4H-silicon carbide, magnesium-vacancy pair (Mg_Si–V_C), 4H polytype, charge -2, on the C site with 4 Si at 1.88 to 1.90 Å and the Si site with 4 C at 1.88 to 1.89 Å, atom: Si with 3 C at 1.90 to 1.93 Å, 1.9 Å from the defect | r2SCAN ΔSCF (remark: such values missed their lab check; the frozen core may make Si's shifts 10 to 20% too large) | Si 2p XPS chemical shift vs. the equivalent site in the defect-free crystal -2.05 eV | Si 2p core-level binding energy shift relative to the average over Si sites in the perfect crystal -2.03 eV | initial-state component of the silicon 2p XPS chemical shift, referenced to the same crystallographic site in the defect-free host -1.58 eV | final-state term of the Si 2p CLS (referenced to the equivalent site in the defect-free bulk) -0.47 eV
nitrided SiO2 film on the polar 4H-SiC surfaces, Si atom (bonded to 3 O at 1.64 to 1.65 Å and 1 Si at 2.48 Å; 1.4 Å from the defect's centre; 5.4 Å into the amorphous SiO2 from the interface at the C face (000-1) of 4H-SiC) at an O vacancy (charge 0; 4.3 Å into the amorphous SiO2 from the interface at the C face (000-1) of 4H-SiC) in a stack | PBEsol ΔSCF on HSE06 geometries (remark: atoms' shifts narrowly missed their lab check; one small model of the interface; the frozen core made Si's shifts 12% too large in test molecules) | Si 2p core-level shift relative to the same atom in the defect-free structure -0.61 eV | contribution of initial-state effects to the silicon 2p XPS shift compared with the same atom without the defect -0.09 eV | core-hole screening contribution to the Si 2p shift with respect to the same atom in the absence of the defect -0.52 eV
SiO2-on-silicon system with (001) substrate orientation, Si atom (bonded to 3 Si at 2.28 to 2.33 Å; 2.7 Å from the defect's centre; 2.2 Å into the Si from the interface) at C on Si's site with added H (charge -1; 3.8 Å into the Si from the interface) in a stack | HSE06 ΔSCF (remark: atoms' shifts narrowly missed their lab check; one small model of the interface; the frozen core made Si's shifts 12% too large in test molecules) | Si 2p core-level shift relative to the mean binding energy inside defect-free Si -1.65 eV
m-HfO2(001)/a-SiO2 heterostructure, Si atom (bonded to 4 O at 1.59 to 1.81 Å; 3.5 Å from the defect's centre; 1.8 Å into the amorphous SiO2 from the interface) at an O vacancy with added 2 H (charge +4; 0.5 Å into the amorphous SiO2 from the interface) in a stack | PBEsol ΔSCF on HSE06 geometries (remark: atoms' shifts narrowly missed their lab check; one small model of the interface; atoms move off their sites; the passivant doesn't stay bonded at the defect; the frozen core made Si's shifts 12% too large in test molecules) | Si 2p core-level shift relative to the same atom in the defect-free structure 1.69 eV | contribution of initial-state effects to the silicon 2p XPS shift compared with the same atom without the defect 1.71 eV | core-hole screening contribution to the Si 2p shift with respect to the same atom in the absence of the defect -0.02 eV
SiO2/strained-Si0.75Ge0.25(001) (in-plane lattice constant of Si), Si atom (bonded to 3 Si at 2.33 to 2.34 Å and 1 Ge at 2.37 Å; 2.6 Å from the defect's centre; 8.9 Å into the Si0.75Ge0.25 from the interface) at interstitial H (charge -1; 8.9 Å into the Si0.75Ge0.25 from the interface) in a stack | r2SCAN ΔSCF on HSE06 geometries (remark: atoms' shifts narrowly missed their lab check; one small model of the interface; the alloy is an ordered stand-in; the frozen core made Si's shifts 12% too large in test molecules) | Si 2p XPS peak shift towards higher binding energy from the mean peak position inside defect-free Si0.75Ge0.25 -0.52 eV
Si0.5Ge0.5(001) channel strained to Si with HfO2/SiO2 as gate dielectric, Si atom (bonded to 1 H at 1.63 Å, 3 Ge at 2.36 to 2.53 Å and 1 Si at 2.37 Å; bonded to the added H; 6.2 Å into the Si0.5Ge0.5 from the Si0.5Ge0.5/SiO2 interface at the channel's upper face) at interstitial H (charge -1; 7.2 Å into the Si0.5Ge0.5 from the Si0.5Ge0.5/SiO2 interface at the channel's upper face) in a stack | HSE06 ΔSCF (remark: atoms' shifts narrowly missed their lab check; one small model of the interface; the alloy is an ordered stand-in; the frozen core made Si's shifts 12% too large in test molecules) | Si 2p core-level shift relative to the same atom in the defect-free structure -0.40 eV
Si4O5N2-on-silicon system with (001) substrate orientation, Si atom (bonded to 4 Si at 2.34 to 2.37 Å; 2.6 Å from the defect's centre; 7.5 Å into the Si from the other interface) at interstitial H (charge -1; 7.9 Å into the Si from the interface) in a stack | PBEsol ΔSCF on HSE06 geometries (remark: atoms' shifts narrowly missed their lab check; one small model of the interface; the frozen core made Si's shifts 12% too large in test molecules) | Si 2p core-level shift relative to the same atom in the defect-free structure -0.53 eV | contribution of initial-state effects to the silicon 2p XPS shift compared with the same atom without the defect -0.49 eV | core-hole screening contribution to the Si 2p shift with respect to the same atom in the absence of the defect -0.04 eV
Si0.75Ge0.25(001) channel strained to Si with HfO2/SiO2 as gate dielectric, Si atom (bonded to 1 F at 1.61 Å, 2 Ge at 2.34 to 2.35 Å and 1 Si at 2.42 Å; bonded to the added F; 0.7 Å into the Si0.75Ge0.25 from the Si0.75Ge0.25/SiO2 interface at the channel's lower face) at a Si dangling bond (backed by two Ge and one Si) with added F (charge 0; at the Si0.75Ge0.25/SiO2 interface at the channel's lower face) in a stack | r2SCAN ΔSCF on HSE06 geometries (remark: atoms' shifts narrowly missed their lab check; one small model of the interface; the alloy is an ordered stand-in; the frozen core made Si's shifts 12% too large in test molecules) | Si 2p core-level shift relative to the same atom in the defect-free structure 1.06 eV